formula	functional	remark	shortest Ni-Ni distance [Å]	shortest Ni-Si distance [Å]	shortest Si-Si distance [Å]
Σ9 (114)[1-10] symmetric tilt grain boundary in fluorite NiSi2	r2SCAN meta-GGA	a lower structure may exist	2.52	2.21	2.31